Calculated properties

Calculations on the thorium bismuth antimonide ThBiSb in Pnma with r²SCAN, intrinsic part, bands filled at 300 K yield a SHC for spin along the spin-current direction (r2SCAN) of 38 ħ/e S/cm and a spin Hall conductivity σSH from the r2SCAN meta-GGA of 23 ħ/e S/cm.